Crystal, Symmetry, Case, Method, Trap level Et − Ev (1+/2+) [eV], Trap depth Ec − Et (1+/2+) [eV], Trap level Et − Ev (0/1+) [eV], Trap depth Ec − Et (0/1+) [eV]
wurtzite CdTe, P63mc, interstitial Te, HSE06 hybrid DFT, 0.06, 1.55, 0.39, 1.22